DFT results

r2SCAN shifted to the HSE06 gap predicts that Rb2LiPdF6 (space group I4/mmm, no. 139) has a long-wavelength refractive index of 1.62, an electronic part of the relative permittivity (εel) of 2.62, a refractive index at a wavelength of 589 nm of 1.65, a birefringence Δn at long wavelengths of 0.035, a double refraction for 589 nm light of 0.033 and a V-number of 18.

r2SCAN shifted to the HSE06 gap + spin-orbit coupling predicts that CaBiO(PO4) (space group P-1, no. 2) has a long-wavelength refractive index of 1.89, an electronic part of the relative permittivity (εel) of 3.58, a refractive index at a wavelength of 589 nm of 1.93, a birefringence Δn at long wavelengths of 0.048, a double refraction for 589 nm light of 0.054 and a V-number of 30.

r2SCAN+rVV10 shifted to the HSE06 gap gives KLaAg2Sb2 (space group P-3m1, no. 164) a long-wavelength refractive index of 3.57, an electronic part of the relative permittivity (εel) of 12.7, a refractive index at a wavelength of 589 nm of 4.74, a birefringence Δn at long wavelengths of 0.769, a double refraction for 589 nm light of 1.717 and a lowest photon energy with direct absorption coefficient α_dir ≥ 1 μm⁻¹ of 1.30 eV.

r2SCAN+rVV10 shifted to the HSE06 gap predicts that Rb3Y2SbTe6 (space group C2/m) has a long-wavelength refractive index of 2.74, an electronic part of the relative permittivity (εel) of 7.52, a refractive index at a wavelength of 589 nm of 3.25, a birefringence Δn at long wavelengths of 0.260, a double refraction for 589 nm light of 0.551 and a lowest photon energy with direct absorption coefficient α_dir ≥ 1 μm⁻¹ of 2.58 eV.

r2SCAN shifted to the HSE06 gap gives MgCr5S8 (space group I-4m2, no. 119) a long-wavelength refractive index of 2.81, an electronic part of the relative permittivity (εel) of 7.87, a refractive index at a wavelength of 589 nm of 3.26, a birefringence Δn at long wavelengths of 0.004, a double refraction for 589 nm light of 0.231 and a lowest photon energy with direct absorption coefficient α_dir ≥ 1 μm⁻¹ of 1.72 eV.

r2SCAN+rVV10 shifted to the HSE06 gap predicts that C4H10HgS2 (space group C2/c) has a long-wavelength refractive index of 1.92, an electronic part of the relative permittivity (εel) of 3.70, a refractive index at a wavelength of 589 nm of 1.98, a birefringence Δn at long wavelengths of 0.236, a double refraction for 589 nm light of 0.266 and a V-number of 23.

r2SCAN+rVV10 shifted to the HSE06 gap predicts that C16H24O6 (space group P-1, no. 2) has a long-wavelength refractive index of 1.65, an electronic part of the relative permittivity (εel) of 2.73, a refractive index at a wavelength of 589 nm of 1.68, a birefringence Δn at long wavelengths of 0.251, a double refraction for 589 nm light of 0.290 and a V-number of 32.

r2SCAN shifted to the HSE06 gap gives Li3SmY2S6 (space group C2/m, no. 12) a long-wavelength refractive index of 2.32, an electronic part of the relative permittivity (εel) of 5.37, a refractive index at a wavelength of 589 nm of 2.44, a birefringence Δn at long wavelengths of 0.091, a double refraction for 589 nm light of 0.110 and a V-number of 15.